DFT results

orthorhombic Al<sub>3</sub>Pt (space group No. 63); r2SCAN; theoretical density: 6.82 g cm⁻³; formation energy ΔE<sub>cp</sub> relative to the most competing phases: 12 meV per atom; cohesive energy of the solid: 4.84 eV atom⁻¹; Fermi-level density of states: 0.28 per eV per atom
tetragonal Ir<sub>4</sub>LaRbGe<sub>2</sub>Si<sub>2</sub> (space group No. 123); r2SCAN; theoretical density: 9.67 g cm⁻³; cohesive energy of the solid: 5.77 eV atom⁻¹; Fermi-level density of states: 0.375 per eV per atom
rhombohedral HfCdO<sub>3</sub> (space group No. 161); r2SCAN; theoretical density: 8.82 g cm⁻³; formation energy ΔE<sub>cp</sub> relative to the most competing phases: 19 meV per atom; cohesive energy of the solid: 5.96 eV atom⁻¹
ZnTa27WSi8N40 (space group R3m); r2SCAN; theoretical density: 11.80 g cm⁻³; formation energy ΔE<sub>cp</sub> relative to the most competing phases: 71 meV per atom; cohesive energy of the solid: 7.12 eV atom⁻¹
tetragonal Ba<sub>2</sub>Na<sub>2</sub>CsH<sub>5</sub>I<sub>2</sub> (space group No. 139); r2SCAN; theoretical density: 4.00 g cm⁻³; formation energy ΔE<sub>cp</sub> relative to the most competing phases: 55 meV per atom; cohesive energy of the solid: 2.62 eV atom⁻¹
rhombohedral GaSc<sub>3</sub>O<sub>6</sub> (space group No. 148); r2SCAN; theoretical density: 4.39 g cm⁻³; cohesive energy of the solid: 6.60 eV atom⁻¹
monoclinic Fe<sub>8</sub>NiBa<sub>7</sub>As<sub>16</sub>O<sub>44</sub> (space group No. 6); r²SCAN+U; theoretical density: 4.58 g cm⁻³
monoclinic PdNi<sub>3</sub> (space group No. 10); r2SCAN; theoretical density: 9.95 g cm⁻³; formation energy ΔE<sub>cp</sub> relative to the most competing phases: 52 meV per atom; cohesive energy of the solid: 4.45 eV atom⁻¹; Fermi-level density of states: 1.02 per eV per atom
tetragonal Zn<sub>4</sub>Pt<sub>3</sub>Ni (space group No. 139); r2SCAN; theoretical density: 13.83 g cm⁻³; formation energy ΔE<sub>cp</sub> relative to the most competing phases: 10 meV per atom; cohesive energy of the solid: 3.98 eV atom⁻¹; Fermi-level density of states: 0.23 per eV per atom
tetragonal Tc<sub>4</sub>ScAs<sub>2</sub> (space group No. 136); r2SCAN; theoretical density: 8.81 g cm⁻³; formation energy ΔE<sub>cp</sub> relative to the most competing phases: 72 meV per atom; cohesive energy of the solid: 5.43 eV atom⁻¹; Fermi-level density of states: 0.43 per eV per atom
cubic K<sub>3</sub>SbS<sub>3</sub> (space group No. 198); r²SCAN+rVV10; theoretical density: 2.69 g cm⁻³; formation energy ΔE<sub>cp</sub> relative to the most competing phases: -107 meV per atom; cohesive energy of the solid: 3.29 eV atom⁻¹
Rb5Mo4AsO16 (space group P-1); r2SCAN; theoretical density: 4.08 g cm⁻³; formation energy ΔE<sub>cp</sub> relative to the most competing phases: 21 meV per atom; cohesive energy of the solid: 5.01 eV atom⁻¹
tetragonal Sc<sub>3</sub>Y<sub>4</sub>S<sub>8</sub> (space group No. 139); r2SCAN; theoretical density: 3.92 g cm⁻³; formation energy ΔE<sub>cp</sub> relative to the most competing phases: 26 meV per atom; cohesive energy of the solid: 5.73 eV atom⁻¹; Fermi-level density of states: 0.39 per eV per atom
trigonal GeSi<sub>4</sub>Br<sub>2</sub> (space group No. 164); r²SCAN+D4; theoretical density: 3.36 g cm⁻³; formation energy ΔE<sub>cp</sub> relative to the most competing phases: 51 meV per atom
monoclinic InAg<sub>23</sub>BAs<sub>7</sub>S<sub>32</sub> (space group No. 8); HSE06; theoretical density: 4.75 g cm⁻³; formation energy ΔE<sub>cp</sub> relative to the most competing phases: 22 meV per atom
monoclinic Ta<sub>6</sub>C<sub>2</sub>NCl<sub>6</sub> (space group No. 12); r²SCAN+rVV10; theoretical density: 9.54 g cm⁻³; formation energy ΔE<sub>cp</sub> relative to the most competing phases: 217 meV per atom; cohesive energy of the solid: 6.30 eV atom⁻¹; Fermi-level density of states: 0.24 per eV per atom
orthorhombic Rh<sub>2</sub>W (space group No. 71); r2SCAN; theoretical density: 15.05 g cm⁻³; formation energy ΔE<sub>cp</sub> relative to the most competing phases: 83 meV per atom; cohesive energy of the solid: 6.45 eV atom⁻¹; Fermi-level density of states: 0.92 per eV per atom
tetragonal Mn<sub>2</sub>ScN (space group No. 129); r2SCAN; theoretical density: 5.41 g cm⁻³; formation energy ΔE<sub>cp</sub> relative to the most competing phases: 75 meV per atom; cohesive energy of the solid: 4.83 eV atom⁻¹; Fermi-level density of states: 0.36 per eV per atom
SnMoO4 (space group P213); r²SCAN+U+rVV10; theoretical density: 4.95 g cm⁻³; formation energy ΔE<sub>cp</sub> relative to the most competing phases: 250 meV per atom
Ta14HgTe2Se2 (space group P-4m2); r²SCAN+rVV10; theoretical density: 13.01 g cm⁻³; formation energy ΔE<sub>cp</sub> relative to the most competing phases: 25 meV per atom; cohesive energy of the solid: 6.96 eV atom⁻¹; Fermi-level density of states: 0.63 per eV per atom
Nb2WMo2O14 (space group C2/c); r²SCAN+rVV10; theoretical density: 4.82 g cm⁻³; formation energy ΔE<sub>cp</sub> relative to the most competing phases: 34 meV per atom; cohesive energy of the solid: 6.30 eV atom⁻¹
trigonal In<sub>11</sub>ZnN<sub>12</sub> (space group No. 157); r2SCAN; theoretical density: 6.77 g cm⁻³; formation energy ΔE<sub>cp</sub> relative to the most competing phases: 59 meV per atom; cohesive energy of the solid: 3.58 eV atom⁻¹; Fermi-level density of states: 0.21 per eV per atom
pyrite-type NiP<sub>2</sub>; r2SCAN; theoretical density: 4.98 g cm⁻³; formation energy ΔE<sub>cp</sub> relative to the most competing phases: 10 meV per atom; cohesive energy of the solid: 4.23 eV atom⁻¹; Fermi-level density of states: 0.06 per eV per atom [measured: density = 4.7 g/cm³ (pyrite)]
cubic Cu<sub>3</sub>TaPo<sub>4</sub> (space group No. 215); r²SCAN+rVV10; theoretical density: 9.14 g cm⁻³; cohesive energy of the solid: 3.85 eV atom⁻¹
hexagonal AuCuBa (space group No. 194); r2SCAN; theoretical density: 8.31 g cm⁻³; formation energy ΔE<sub>cp</sub> relative to the most competing phases: 58 meV per atom; cohesive energy of the solid: 3.59 eV atom⁻¹; Fermi-level density of states: 0.36 per eV per atom
monoclinic CuPt<sub>14</sub>Ge (space group No. 3); r2SCAN; theoretical density: 19.77 g cm⁻³; formation energy ΔE<sub>cp</sub> relative to the most competing phases: 42 meV per atom; cohesive energy of the solid: 5.54 eV atom⁻¹; Fermi-level density of states: 1.18 per eV per atom
Ag32Cu15Ga2O4(PO4)15 (space group P1); r2SCAN; theoretical density: 6.04 g cm⁻³; formation energy ΔE<sub>cp</sub> relative to the most competing phases: 90 meV per atom; cohesive energy of the solid: 4.27 eV atom⁻¹
LuYGe2 (space group Amm2); r2SCAN; theoretical density: 7.77 g cm⁻³; formation energy ΔE<sub>cp</sub> relative to the most competing phases: 8 meV per atom; cohesive energy of the solid: 4.97 eV atom⁻¹; Fermi-level density of states: 0.42 per eV per atom
tetragonal Ir<sub>3</sub>RuNa<sub>4</sub>Si<sub>4</sub> (space group No. 111); r²SCANh; theoretical density: 6.43 g cm⁻³; formation energy ΔE<sub>cp</sub> relative to the most competing phases: 37 meV per atom
Heusler Co2MnSi (space group Fm-3m); r2SCAN; theoretical density: 7.67 g cm⁻³; formation energy ΔE<sub>cp</sub> relative to the most competing phases: -123 meV per atom; cohesive energy of the solid: 4.81 eV atom⁻¹; Fermi-level density of states: 0.28 per eV per atom
CuAg17Zn12Al6 (space group Pm); PBEsol; theoretical density: 8.59 g cm⁻³; formation energy ΔE<sub>cp</sub> relative to the most competing phases: 18 meV per atom; Fermi-level density of states: 0.24 per eV per atom
hexagonal Lu<sub>2</sub>O<sub>2</sub>Se (space group No. 194); r²SCAN+rVV10; theoretical density: 9.55 g cm⁻³; formation energy ΔE<sub>cp</sub> relative to the most competing phases: -86 meV per atom; cohesive energy of the solid: 6.92 eV atom⁻¹